First-principles data

At the r²SCAN level, the (0001) face of hexagonal V2AlC (vanadium aluminium carbide) [P63/mmc] (MAX-phase structure, 26.2 Å slab, relaxed in the 1×1 cell, cut between atomic planes 2.15 Å apart, with V outermost on one side and Al on the other, on the side cut with V outermost, for the V atom 2.21 Å below the outermost atom) (remark: r2SCAN probably overstates the clean faces' magnetism) shows a vertical shift from the bulk lattice site (positive towards the vacuum) of 0.00 Å, a magnitude of the lateral shift from the unrelaxed bulk position of 0.00 Å, a Bader charge of 0.99 e, a shortest V-C interatomic distance of 2.024 Å and an atomic moment μat of 0.05 μB. According to r²SCAN, the (111) surface of SrTiO3 [Pm-3m] (cubic perovskite structure, 15.8 Å slab, relaxed in the 1×1 cell, a cut that shares one atomic plane's atoms between the two sides, with O outermost on one side and Sr and O on the other, on the side cut with O outermost, for the O atom 1.67 Å below the outermost atom) (remark: in r2SCAN the structure is unstable, or nearly so, even before it's strained; may depend on the slab's thickness) has a vertical shift from the bulk lattice site (positive towards the vacuum) of 0.35 Å, a magnitude of the lateral shift from the unrelaxed bulk position of 0.27 Å, a Bader charge of -1.28 e and a shortest O-Ti interatomic distance of 1.867 Å. According to r²SCAN, the (010) surface of TiSi2 [Cmcm] (C49 structure, axes a < c < b, 20.3 Å slab, relaxed in the 1×1 cell, cut between atomic planes 1.57 Å apart, with Si outermost on both sides, for the outermost Si atom) has a vertical shift from the bulk lattice site (positive towards the vacuum) of -0.15 Å, a magnitude of the lateral shift from the unrelaxed bulk position of 0.00 Å, a Bader charge of -0.73 e and a shortest Si-Ti interatomic distance of 2.551 Å. At the GGA-PBEsol level, the B step edge (close-packed, triangular microfacet) on the (111) face of cubic Ni (nickel) [Fm-3m] (unreconstructed, one layer high, from the vicinal (775) surface with terraces 13.4 Å wide, for the Ni atom with 11 neighbours within 2.94 Å) shows a z − z_bulk (z along the outward normal of the vicinal surface) of 0.04 Å, a mean bond-length relaxation (d − d_bulk)/d_bulk of -0.1 %, an occupied d-band center relative to the Fermi level of -2.02 eV and an atomic moment μat of 0.63 μB. At the r²SCAN level, the (100) face of cubic KTaO3 (potassium metatantalate) [Pm-3m] (cubic perovskite structure, 16.0 Å slab, relaxed in the 1×1 cell, cut between atomic planes 2.00 Å apart, with K and O outermost on one side and Ta and O on the other, on the side cut with Ta and O outermost, for the Ta atom 0.26 Å below the outermost atom) (remark: may depend on the slab's thickness) shows a vertical shift from the bulk lattice site (positive towards the vacuum) of -0.05 Å, a magnitude of the lateral shift from the unrelaxed bulk position of 0.00 Å, a Bader charge of 2.87 e and a shortest Ta-O interatomic distance of 1.817 Å. At the r²SCAN level, the (111) face of cubic IrAl [Pm-3m] (15.5 Å slab, relaxed in the 1×1 cell, cut between atomic planes 0.86 Å apart, with Al outermost on one side and Ir on the other, on the side cut with Al outermost, for the Ir atom 0.87 Å below the outermost atom) (remark: r2SCAN probably overstates the clean faces' magnetism) shows a vertical shift from the bulk lattice site (positive towards the vacuum) of -0.08 Å, a magnitude of the lateral shift from the unrelaxed bulk position of 0.00 Å, a Bader charge of -3.13 e and a shortest Ir-Al interatomic distance of 2.482 Å. According to GGA-PBEsol, a kink in the alternating A- and B-type close-packed steps on the (0001) surface of hexagonal Ti (titanium) [P63/mmc] (unreconstructed, from the vicinal (-1 3 -2 18) surface with kinks 7.2 Å apart and terraces 9.0 Å wide, mean of the A and B steps, mean over the Ti atoms with 10 neighbours within 3.41 Å) has a z − z_bulk (z along the outward normal of the vicinal surface) of -0.11 Å, a mean bond-length relaxation (d − d_bulk)/d_bulk of -1.3 % and an occupied d-band center relative to the Fermi level of -1.15 eV. At the GGA-PBEsol level, a kink in the {100}-microfaceted close-packed step (A step) on the (111) surface of cubic Co (cobalt metal) [Fm-3m] (unreconstructed, from the vicinal (659) surface with kinks 8.6 Å apart and terraces 8.1 Å wide, for the Co atom with 11 neighbours within 2.94 Å) shows a z − z_bulk (z along the outward normal of the vicinal surface) of 0.04 Å, a mean bond-length relaxation (d − d_bulk)/d_bulk of -0.4 %, an occupied d-band center relative to the Fermi level of -2.28 eV and an atomic moment μat of 1.66 μB. At the r²SCAN level, the (10-11) surface of LiTaO3 [R3c] (LiNbO3-type structure, 16.9 Å slab, relaxed in the 1×1 cell, a corrugated cut whose sides interlock by 0.60 Å, with O outermost on both sides, on one of the slab's two faces, for the O atom 0.15 Å below the outermost atom) (remark: may depend on the slab's thickness; the slab may have begun to change phase, so it may depend on the thickness) shows a vertical shift from the bulk lattice site (positive towards the vacuum) of 0.12 Å, a magnitude of the lateral shift from the unrelaxed bulk position of 0.59 Å, a Bader charge of -1.24 e and a shortest O-Li interatomic distance of 1.793 Å. At the r²SCAN level, the (110) face of tetragonal CuAu [P4/mmm] (L10 structure, 17.1 Å slab, relaxed in the 1×1 cell, cut between atomic planes 1.42 Å apart, with Cu outermost on one side and Au on the other, on the side cut with Au outermost, for the Cu atom 1.37 Å below the outermost atom) shows a vertical shift from the bulk lattice site (positive towards the vacuum) of 0.09 Å, a magnitude of the lateral shift from the unrelaxed bulk position of 0.00 Å, a Bader charge of 0.38 e and a shortest Cu-Au interatomic distance of 2.668 Å. At the GGA-PBEsol level, the step along [1-11] on the (110) surface of WSi2 (C11b structure, unreconstructed, one layer high, from the vicinal (4 3 -1) surface with terraces 13.7 Å wide, third lowest-energy edge termination in PBEsol at midway chemical potentials, whose least coordinated atom is W with 5 neighbours, with 1 fewer Si atom per period than the crystal and its terraces would have, for the W atom with 5 neighbours within 3.13 Å) shows a z − z_bulk (z along the outward normal of the vicinal surface) of -0.21 Å, a mean bond-length relaxation (d − d_bulk)/d_bulk of -3.7 % and an occupied d-band center relative to the Fermi level of -2.05 eV. At the r²SCAN level, the (111) face of monoclinic Ga2O3 (gallium sesquioxide) [C2/m] (β-gallia-type structure, axes b < c < a, β = 104°, 17.9 Å slab, relaxed in the 1×1 cell, cut between atomic planes 1.16 Å apart, with O outermost on both sides, on one of the slab's two faces, for the O atom 0.38 Å below the outermost atom) (remark: a lower structure may be missing) shows a vertical shift from the bulk lattice site (positive towards the vacuum) of -0.24 Å, a magnitude of the lateral shift from the unrelaxed bulk position of 0.41 Å, a Bader charge of -1.27 e and a shortest O-Ga interatomic distance of 1.876 Å.